Within r²SCAN, a (31-4)-oriented monoclinic Cu6Sn5 surface is found to have a work function Φ of 4.51 eV.
a (10-1)-oriented La2IrGe surface (P21/m, monoclinic) was studied in r²SCAN, where its work function Φ equals 2.48 eV.